Relaxed structures from a DFT study of Ga on As's site near the interface of Al2O3 on As-terminated GaAs(001)

They can include metastable forms and reference structures, such as a clean host or a free molecule. Learned potentials proposed many of the starting structures, and made any amorphous part.

A periodic cell (Al56As55Ga49H4O78, charge +2), relaxed in HSE06:
242
Lattice="11.3358 0 0 0 11.3358 0 -0.0883 -0.3394 31.3893" pbc="T T T"
As 9.638 3.49 0.036
As 3.615 3.52 0.262
As 1.1 6.514 0.257
As 7.544 7.338 0.312
As 0.853 0.399 0.372
H 0.032 5.464 0.519
As 10.316 10.041 0.556
As 4.849 10.169 0.732
As 6.545 0.593 0.916
Ga 8.583 5.303 1.364
Ga 11.172 2.528 1.601
Ga 5.374 2.692 1.732
Ga 2.697 5.274 1.669
Ga 0.027 8.075 1.777
Ga 5.889 8.192 1.863
Ga 2.746 11.03 1.867
Ga 8.56 10.955 2.069
As 7.074 3.988 2.98
As 4.227 6.746 3.029
As 9.834 6.692 3.109
As 1.325 3.848 3.152
As 1.429 9.49 3.228
As 4.118 1.178 3.268
As 9.93 1.179 3.284
As 7.12 9.562 3.451
Ga 8.403 2.598 4.549
Ga 5.659 5.346 4.459
Ga 11.267 5.296 4.523
Ga 2.85 8.066 4.578
Ga -0.005 10.975 4.596
Ga 2.721 2.541 4.682
Ga 8.537 8.063 4.684
Ga 5.576 11.063 4.653
As 7.025 1.153 6.032
As 9.855 3.936 6.014
As 4.245 3.963 5.994
As 1.385 6.684 5.977
As 7.025 6.699 6.026
As 4.181 9.565 6.019
As 9.927 9.564 6.033
As 1.377 1.042 6.078
Ga 11.249 2.465 7.409
Ga 8.478 5.347 7.439
Ga 2.836 5.355 7.418
Ga -0.018 8.105 7.394
Ga 5.613 8.154 7.402
Ga 8.491 11.039 7.383
Ga 5.725 2.67 7.486
Ga 2.683 10.839 7.509
Ga 4.214 1.064 8.567
As 1.374 3.911 8.795
As 9.893 6.755 8.832
As 7.065 9.592 8.79
As 9.868 1.081 8.87
As 7.114 3.993 8.915
As 4.216 6.775 8.864
As 1.304 9.466 8.899
Ga 8.491 2.518 10.288
Ga 11.284 5.342 10.29
Ga 5.661 5.407 10.271
Ga 2.788 8.135 10.301
Ga 8.498 8.162 10.291
Ga 11.257 10.95 10.255
Ga 2.607 2.721 10.5
Ga 5.872 10.839 10.489
As 1.387 0.997 11.657
As 4.275 3.986 11.702
As 9.848 3.965 11.712
As 1.385 6.709 11.72
As 7.087 6.77 11.723
As 4.187 9.618 11.686
As 9.861 9.576 11.734
As 7.115 1.128 11.764
Ga 11.252 2.475 13.02
Ga 5.682 2.583 13.14
Ga 11.258 8.096 13.119
Ga 5.703 8.237 13.092
Ga 2.797 5.344 13.197
Ga 8.452 5.359 13.249
Ga 2.837 11.034 13.185
Ga 8.511 10.973 13.249
As 1.368 3.779 14.434
As 9.969 1.1 14.548
As 4.255 1.213 14.498
As 4.304 6.841 14.499
As 1.379 9.504 14.459
As 7.033 9.564 14.631
As 7.044 3.921 14.678
As 9.901 6.755 14.671
Ga 5.669 -0.168 15.921
Ga 11.225 5.06 15.902
Ga 2.841 8.206 15.925
Ga 0.117 10.973 15.929
Ga 2.792 2.515 16.011
Ga 5.51 5.342 16.037
Ga 8.536 2.453 16.084
Ga 8.544 8.243 16.162
As 1.928 6.095 16.973
As 3.706 10.229 17.154
As 9.549 10.198 17.157
As 1.866 0.621 17.393
As 3.694 4.388 17.421
As 7.032 1.076 17.532
As 10.153 3.592 17.486
As 7.069 6.687 17.516
H 5.938 2.171 17.66
H 1.473 6.383 18.379
Al 8.717 5.194 18.601
Al 10.02 9.846 19.439
Al 4.237 10.25 19.522
O 9.746 6.098 19.701
Al 6.383 7.383 19.744
O 10.882 8.33 19.942
O 5.046 8.707 20.004
O 5.322 0.275 20.1
O 8.203 4.31 20.139
O 8.382 10.123 20.119
O 2.218 7.462 20.239
O 2.56 10.291 20.165
O 2.728 1.962 20.272
Al 7.261 0.109 20.364
O 5.48 3.234 20.427
Al 1.173 9.056 20.401
O 0.059 10.643 20.419
Al 1.478 0.551 20.453
O 5.119 6.242 20.457
O 8.252 1.583 20.573
Al 4.445 1.782 20.592
O 0.26 1.945 20.62
O 0.361 4.613 20.629
Al 3.926 7.533 20.712
Al 7.251 3.057 20.822
O 2.847 4.66 20.818
Al 1.553 5.884 20.822
O 7.742 7.732 20.795
Al 9.894 4.747 20.939
Al 9.592 7.41 20.921
Al 1.535 3.246 20.959
Al 4.595 4.681 21.151
Al 9.986 1.648 21.303
Al 7.868 9.208 21.886
O 9.689 3.257 22.07
O 9.605 8.891 22.141
O 7.213 10.895 22.148
O 9.738 6.047 22.178
O 1.053 9.032 22.172
O 1.784 0.603 22.3
O 4.403 1.69 22.356
O 3.759 7.709 22.443
Al 10.93 10.107 22.401
O 10.147 0.388 22.506
O 1.328 6.352 22.528
O 7.013 2.898 22.594
O 1.481 3.427 22.897
O 4.854 4.512 22.863
O 4.159 10.233 22.922
Al 3.42 0.377 23.039
Al 2.07 7.9 23.028
O 6.676 8.501 23.171
Al 4.936 8.798 23.275
Al 5.453 2.604 23.449
Al 8.568 3.051 23.425
Al 1.352 1.783 23.582
Al 1.313 5.04 23.717
Al 7.521 0.214 23.776
Al 9.535 5.923 23.905
O 8.646 1.537 24.237
O 11.21 10.319 24.198
O 6.017 0.928 24.367
O 8.488 4.5 24.368
Al 10.054 0.397 24.544
O 2.747 1.119 24.506
O 8.757 7.383 24.461
O -0.027 1.787 24.618
Al 4.606 5.044 24.598
O 2.765 5.589 24.592
O 8.666 10.402 24.571
O 11.098 5.349 24.652
O 2.065 8.48 24.677
Al 6.739 7.655 24.827
O 4.929 8.236 24.944
O 4.969 3.312 24.956
O 6.284 5.926 25.026
Al 9.121 8.874 25.347
Al 0.784 9.511 25.409
Al 7.497 4.883 25.836
Al 3.487 8.994 25.813
O 4.247 10.59 25.943
Al 5.607 0.359 25.997
Al 2.858 0.532 26.19
O 7.578 8.503 26.269
O 10.733 8.739 26.296
Al -0.011 1.971 26.396
Al 2.738 6.022 26.376
O 1.918 10.332 26.409
O 10.31 0.507 26.51
O 4.15 5.025 26.487
Al 10.825 5.107 26.482
O 8.993 5.6 26.605
Al 4.739 3.376 26.728
O 4.46 1.506 26.839
O 1.712 1.853 26.826
O 6.985 0.046 26.922
O 10.629 3.454 26.978
O 6.558 3.831 26.968
O 1.141 5.603 26.956
O 3.172 7.67 26.969
Al 7.719 8.387 27.993
Al 11.12 8.674 28.109
Al 10.333 0.308 28.276
O 3.774 3.143 28.423
Al 8.837 5.635 28.38
O 7.434 6.724 28.502
Al 6.944 0.127 28.632
Al 1.731 2.348 28.566
O 9.412 8.595 28.624
Al 4.454 1.388 28.738
O 11.21 1.76 28.734
Al 6.816 3.562 28.735
O 10.555 5.498 28.654
O 1.043 7.609 28.685
O 0.192 10.33 28.673
Al 2.96 7.699 28.76
O 8.486 4.009 28.886
Al 1.053 5.726 28.878
O 5.147 -0.248 28.995
O 6.243 1.919 28.99
Al 10.559 3.53 29.032
O 8.803 0.01 29.111
O 2.669 0.885 29.077
O 1.075 3.886 29.139
O 2.912 5.891 29.078
O 7.114 9.525 29.222
O 4.843 7.783 29.3
O 5.67 4.853 29.415
O 2.944 9.42 29.38
Al 1.755 10.738 29.539
Al 3.91 4.484 29.62
Al 6.11 6.566 29.739
Al 4.759 9.54 29.728
Al 8.802 9.726 29.943
H 6.832 0.429 30.854

A periodic cell (Al112As111Ga97H8O156, charge +2), relaxed in HSE06:
484
Lattice="11.3358 11.3358 0 -11.3358 11.3358 0 -0.0883 -0.3394 31.3893" pbc="T T T"
As -1.699 3.482 0.039
As -1.706 14.814 0.029
As 1.113 17.857 0.248
As 1.117 6.525 0.263
As -3.798 7.339 0.316
As -7.723 14.872 0.268
As 3.622 14.864 0.258
As -3.799 18.671 0.302
As 0.86 11.749 0.377
As -10.47 11.751 0.375
H 0.045 5.473 0.51
H 0.041 16.805 0.498
As -1.014 21.373 0.546
As -1.021 10.035 0.557
As -6.479 10.164 0.734
As 4.858 10.17 0.727
As -4.777 11.937 0.913
As 6.564 11.939 0.905
Ga -2.756 5.301 1.384
Ga -2.754 16.636 1.369
Ga -0.162 2.539 1.622
Ga -0.173 13.873 1.612
Ga 2.709 5.292 1.691
Ga -5.962 14.031 1.734
Ga 5.379 14.028 1.734
Ga 2.703 16.617 1.673
Ga 0.04 8.08 1.795
Ga 0.035 19.412 1.779
Ga -5.445 8.192 1.876
Ga 5.895 8.196 1.861
Ga -8.583 11.029 1.866
Ga 2.755 11.036 1.867
Ga -2.771 10.956 2.072
Ga 8.574 10.957 2.06
As 4.231 6.766 3.039
As -4.267 15.328 2.982
As 7.074 15.323 2.989
As 4.236 18.077 3.033
As -1.494 6.696 3.116
As 1.323 15.196 3.14
As -1.495 18.028 3.1
As 1.33 3.867 3.164
As 1.439 9.502 3.237
As 1.44 20.825 3.229
As -7.216 12.517 3.271
As -1.411 12.514 3.292
As 4.124 12.518 3.266
As 9.936 12.513 3.285
As 7.14 9.557 3.435
As -4.204 9.558 3.459
Ga -0.07 16.634 4.534
Ga -5.672 16.7 4.472
Ga 5.647 16.669 4.487
Ga -0.064 5.311 4.556
Ga 2.871 8.099 4.61
Ga 0.002 10.991 4.617
Ga 5.602 11.058 4.64
Ga -2.937 13.938 4.562
Ga 8.403 13.92 4.564
Ga 2.851 19.391 4.589
Ga -0.006 22.303 4.605
Ga -2.786 8.06 4.709
Ga -5.754 11.061 4.658
Ga -8.614 13.882 4.69
Ga 2.712 13.889 4.673
Ga -2.786 19.398 4.689
As -1.482 3.937 6.024
As -4.303 6.69 6.037
As 1.393 6.709 5.995
As -7.144 9.552 6.02
As 4.216 9.586 6.03
As -4.313 12.487 6.043
As 7.046 12.47 6.019
As -7.096 15.317 5.991
As -1.484 15.276 6.021
As 4.225 15.295 5.99
As -4.304 18.045 6.034
As 1.385 18.014 5.988
As -1.405 20.894 6.045
As -1.401 9.568 6.051
As -9.959 12.38 6.082
As 1.372 12.405 6.073
Ga -0.095 2.458 7.427
Ga 2.843 5.374 7.438
Ga -5.727 8.135 7.423
Ga 0.027 8.158 7.438
Ga 5.653 8.188 7.433
Ga -2.837 11.046 7.406
Ga 8.466 11 7.412
Ga -0.062 13.839 7.437
Ga 5.618 13.87 7.428
Ga 2.8 16.652 7.447
Ga -0.029 19.424 7.413
Ga -2.889 5.306 7.477
Ga -8.659 10.817 7.502
Ga 2.811 10.998 7.473
Ga -5.609 14.03 7.482
Ga -2.848 16.695 7.454
Ga -7.145 12.424 8.499
As 1.373 3.916 8.802
As -1.435 6.755 8.831
As -4.263 9.576 8.801
As 4.224 6.797 8.873
As 1.4 9.565 8.881
As 7.064 9.596 8.859
As -1.447 12.419 8.88
As 4.235 12.438 8.86
As 9.852 12.411 8.878
As 1.376 15.234 8.862
As 7.034 15.24 8.888
As -4.22 15.333 8.925
As -1.443 18.086 8.868
As 4.214 18.081 8.871
As 1.303 20.794 8.909
Ga -0.058 5.346 10.298
Ga -2.83 8.143 10.3
Ga 2.812 8.187 10.324
Ga -0.028 10.972 10.283
Ga 5.664 11.039 10.282
Ga 2.806 13.831 10.288
Ga 8.44 13.826 10.309
Ga -2.832 13.854 10.294
Ga -0.041 16.652 10.279
Ga 5.638 16.68 10.292
Ga -5.671 16.758 10.282
Ga 2.783 19.445 10.305
Ga -2.855 19.509 10.278
Ga -0.093 22.28 10.262
Ga 2.579 2.748 10.534
Ga -5.43 10.789 10.529
As -1.503 3.954 11.7
As -4.254 6.741 11.713
As 1.389 6.726 11.708
As -7.154 9.601 11.695
As -1.465 9.577 11.723
As 4.236 9.634 11.693
As -9.953 12.33 11.666
As 1.391 12.384 11.675
As -7.061 15.325 11.713
As -1.487 15.299 11.73
As 4.224 15.28 11.697
As 1.376 18.033 11.729
As -4.245 18.107 11.742
As -1.484 20.907 11.744
As 7.078 12.409 11.758
As -4.222 12.461 11.769
Ga -0.103 2.474 13.026
Ga -0.076 13.796 13.021
Ga -0.079 8.098 13.119
Ga -5.633 8.207 13.093
Ga 5.687 8.254 13.082
Ga 2.831 11.03 13.146
Ga 5.68 13.911 13.109
Ga -0.084 19.427 13.111
Ga 2.791 5.359 13.194
Ga -8.496 11.031 13.188
Ga -2.815 10.968 13.249
Ga 8.479 10.989 13.227
Ga -5.659 13.913 13.151
Ga 2.804 16.641 13.168
Ga -2.891 5.34 13.252
Ga -2.889 16.685 13.25
As 1.367 3.779 14.43
As 1.361 15.115 14.445
As 4.306 6.839 14.501
As 1.375 9.515 14.455
As -7.084 12.542 14.514
As 4.247 12.544 14.493
As 4.29 18.151 14.491
As 1.375 20.84 14.457
As -4.303 9.554 14.625
As 7.03 9.562 14.637
As -1.38 12.445 14.556
As 9.957 12.421 14.552
As -1.437 6.743 14.664
As -4.295 15.245 14.695
As 7.037 15.233 14.681
As -1.437 18.083 14.675
Ga -0.113 5.052 15.904
Ga 2.827 8.2 15.907
Ga 0.105 10.971 15.927
Ga -5.672 11.145 15.93
Ga 5.655 11.161 15.917
Ga -0.116 16.385 15.906
Ga 2.836 19.526 15.906
Ga 0.115 22.307 15.928
Ga 2.792 13.846 16.007
Ga -8.553 13.851 16.018
Ga -5.844 16.672 16.039
Ga 5.504 16.665 16.029
Ga -2.805 13.775 16.104
Ga 8.535 13.781 16.096
Ga -2.802 19.579 16.144
Ga -2.793 8.23 16.151
As 1.924 6.089 16.982
As 1.927 17.424 16.979
As -7.645 10.214 17.154
As -1.797 10.188 17.155
As 3.687 10.222 17.151
As 9.545 10.196 17.154
As 3.675 4.388 17.436
As -9.464 11.94 17.402
As 1.864 11.944 17.402
As 3.684 15.725 17.427
As -1.19 3.593 17.499
As -4.271 6.68 17.515
As -1.197 14.93 17.506
As -4.272 18.02 17.517
As -4.3 12.374 17.559
As 7.032 12.386 17.552
H -5.396 13.457 17.73
H 5.942 13.474 17.726
H 1.457 6.367 18.389
H 1.483 17.718 18.39
Al -2.621 5.2 18.595
Al -2.627 16.538 18.598
Al -1.312 9.843 19.426
Al -1.311 21.182 19.425
Al -7.105 10.253 19.511
Al 4.231 10.252 19.506
O -1.593 6.105 19.7
Al -4.949 7.385 19.735
Al 6.386 7.385 19.735
O -1.595 17.442 19.7
O -0.449 8.332 19.947
O -0.45 19.669 19.947
O -6.287 8.713 20.002
O 5.049 8.714 20.002
O -3.139 4.322 20.145
O -2.944 10.126 20.122
O 8.392 10.126 20.12
O -6.029 11.613 20.097
O 5.308 11.613 20.093
O -3.143 15.662 20.15
O 2.221 7.471 20.241
O -8.775 10.295 20.173
O 2.562 10.294 20.173
O 2.221 18.808 20.243
Al -4.072 11.455 20.316
Al 7.264 11.456 20.313
O -8.611 13.309 20.271
O 2.726 13.31 20.27
Al 1.176 9.063 20.399
O 0.057 10.647 20.418
Al -9.858 11.894 20.437
Al 1.477 11.894 20.429
O -5.858 14.574 20.426
O 5.479 14.574 20.425
Al 1.176 20.398 20.4
O 0.058 21.983 20.421
O -6.215 6.247 20.458
O 5.119 6.247 20.458
O 0.259 1.951 20.616
O 0.359 4.621 20.63
O -3.082 12.929 20.568
O 8.255 12.928 20.568
Al -6.895 13.12 20.586
Al 4.442 13.12 20.583
O 0.259 13.287 20.614
O 0.359 15.957 20.629
Al -7.405 7.539 20.708
Al 3.93 7.541 20.708
O 2.844 4.667 20.82
Al 1.551 5.893 20.814
O -3.596 7.739 20.794
O 7.739 7.739 20.795
Al -4.087 14.399 20.818
Al 7.25 14.398 20.815
O 2.844 16.003 20.819
Al 1.552 17.228 20.814
Al -1.446 4.753 20.932
Al -1.747 7.416 20.92
Al -1.446 16.09 20.932
Al -1.747 18.753 20.92
Al 1.533 3.253 20.954
Al 1.533 14.589 20.953
Al 4.593 4.686 21.145
Al 4.594 16.021 21.143
Al -1.351 1.654 21.295
Al -1.351 12.99 21.294
Al -3.466 9.227 21.867
Al 7.868 9.228 21.867
O -1.645 3.264 22.067
O -1.733 8.897 22.143
O -4.129 10.91 22.127
O 7.208 10.911 22.125
O -1.645 14.599 22.067
O -1.734 20.234 22.143
O -1.597 6.052 22.176
O 1.053 9.04 22.171
O -1.596 17.388 22.177
O 1.053 20.375 22.172
O -9.556 11.946 22.293
O 1.779 11.946 22.289
O -7.572 7.716 22.441
O 3.762 7.716 22.44
Al -0.407 10.115 22.39
O -6.935 13.029 22.353
O 4.401 13.029 22.35
Al -0.407 21.451 22.391
O 1.329 6.358 22.524
O -1.19 11.732 22.501
O 10.147 11.732 22.503
O 1.33 17.694 22.524
O -4.325 14.239 22.592
O 7.012 14.24 22.59
O 1.478 3.433 22.895
O -7.189 10.237 22.942
O 4.147 10.238 22.94
O 1.478 14.769 22.894
O -6.484 15.852 22.859
O 4.852 15.852 22.857
Al 2.072 7.908 23.021
Al -7.923 11.72 23.032
Al 3.411 11.72 23.028
Al 2.073 19.243 23.021
O -4.656 8.516 23.168
O 6.679 8.517 23.168
Al -6.396 8.805 23.271
Al 4.938 8.805 23.271
Al -2.768 3.057 23.418
Al -5.885 13.945 23.444
Al 5.451 13.943 23.442
Al -2.768 14.393 23.418
Al 1.348 1.788 23.576
Al 1.347 13.124 23.573
Al 1.312 5.047 23.712
Al 1.312 16.382 23.712
Al -3.818 11.557 23.756
Al 7.519 11.557 23.754
Al -1.799 5.929 23.901
Al -1.8 17.264 23.902
O -0.131 10.323 24.191
O -2.694 12.879 24.23
O 8.642 12.88 24.23
O -0.13 21.659 24.192
O -2.845 4.506 24.366
O -5.318 12.268 24.363
O 6.018 12.269 24.36
O -2.847 15.841 24.364
O -2.579 7.387 24.459
Al -1.286 11.739 24.534
Al 10.05 11.739 24.535
O -8.592 12.463 24.501
O 2.743 12.462 24.498
O -2.58 18.723 24.457
O -0.03 1.792 24.615
Al 4.606 5.048 24.593
O 2.764 5.592 24.589
O -2.675 10.411 24.562
O 8.662 10.412 24.561
O -0.03 13.127 24.614
Al 4.607 16.384 24.591
O 2.765 16.928 24.589
O -0.237 5.356 24.65
O 2.062 8.481 24.672
O -0.237 16.691 24.651
O 2.063 19.817 24.673
Al -4.593 7.663 24.82
Al 6.742 7.663 24.818
O -6.404 8.241 24.94
O 4.929 8.24 24.939
O -5.049 5.932 25.02
O -6.369 14.652 24.952
O 4.971 14.652 24.95
O -5.05 17.268 25.02
Al -2.215 8.884 25.338
Al -2.215 20.22 25.336
Al 0.782 9.516 25.4
Al 0.782 20.851 25.4
Al -3.837 4.89 25.832
Al -7.849 9 25.805
Al 3.485 9.001 25.804
Al -3.838 16.225 25.831
O -7.088 10.594 25.945
O 4.248 10.595 25.941
Al -5.726 11.699 25.993
Al 5.609 11.699 25.99
Al -8.478 11.873 26.184
Al 2.858 11.874 26.182
O -3.756 8.511 26.264
O 7.578 8.513 26.261
O -0.604 8.747 26.291
O -0.604 20.082 26.289
Al -0.013 1.976 26.392
Al 2.738 6.026 26.374
O -9.419 10.338 26.397
O 1.917 10.338 26.395
Al -0.013 13.311 26.391
Al 2.74 17.361 26.374
O 4.152 5.031 26.482
Al -0.511 5.109 26.481
O -1.028 11.846 26.506
O 10.308 11.847 26.507
Al -0.511 16.446 26.482
O 4.155 16.367 26.479
O -2.342 5.606 26.604
O -2.343 16.942 26.6
Al -6.596 14.718 26.725
Al 4.742 14.718 26.723
O 1.71 1.858 26.822
O -6.875 12.847 26.833
O 4.46 12.847 26.83
O 1.71 13.194 26.82
O -4.353 11.387 26.923
O 6.984 11.388 26.919
O -0.708 3.458 26.973
O 1.141 5.607 26.953
O 3.169 7.677 26.961
O -0.709 14.793 26.972
O -4.777 15.171 26.961
O 6.561 15.172 26.962
O 1.142 16.942 26.952
O 3.173 19.012 26.961
Al -3.615 8.394 27.989
Al 7.72 8.395 27.985
Al -0.215 8.681 28.105
Al -0.216 20.017 28.104
Al -1.003 11.646 28.273
Al 10.333 11.647 28.274
Al -2.499 5.641 28.38
O -7.557 14.484 28.418
O 3.781 14.486 28.414
Al -2.5 16.979 28.375
O -3.9 6.732 28.498
O -3.905 18.067 28.489
Al 1.724 2.349 28.563
O -1.923 8.6 28.62
Al -4.392 11.465 28.634
Al 6.943 11.465 28.63
Al 1.723 13.685 28.561
O -0.781 16.841 28.646
O -1.925 19.935 28.616
O -0.125 1.764 28.731
O -0.78 5.503 28.654
O 1.043 7.614 28.677
O 0.196 10.336 28.668
Al -6.882 12.729 28.732
Al 4.453 12.73 28.731
O -0.125 13.099 28.727
Al -4.522 14.904 28.73
Al 6.815 14.904 28.73
O 1.044 18.951 28.674
O 0.196 21.672 28.667
Al 2.961 7.706 28.753
Al 2.962 19.041 28.752
O -2.852 4.015 28.884
Al 1.054 5.732 28.878
O -2.854 15.354 28.879
Al 1.054 17.069 28.877
Al -0.778 3.535 29.049
O -6.189 11.093 28.996
O 5.146 11.094 28.989
O -5.093 13.26 28.983
O 6.243 13.26 28.981
Al -0.778 14.87 29.042
O 1.077 3.891 29.136
O 2.913 5.896 29.065
O -2.532 11.346 29.108
O 8.803 11.346 29.106
O -8.665 12.226 29.069
O 2.67 12.227 29.068
O 1.075 15.226 29.132
O 2.915 17.232 29.062
O -4.222 9.53 29.217
O 7.112 9.53 29.212
O -6.493 7.789 29.292
O 4.841 7.789 29.287
O -8.391 9.425 29.374
O 2.943 9.426 29.373
O -5.668 16.194 29.401
O 5.671 16.196 29.403
Al -9.579 10.745 29.544
Al 1.756 10.747 29.546
Al 3.908 4.489 29.618
Al 3.912 15.826 29.614
Al -5.225 6.572 29.738
Al 6.107 6.571 29.729
Al -6.578 9.543 29.73
Al 4.758 9.545 29.725
Al -2.536 9.727 29.948
Al 8.798 9.727 29.945
H -4.488 11.774 30.85
H 6.849 11.779 30.841
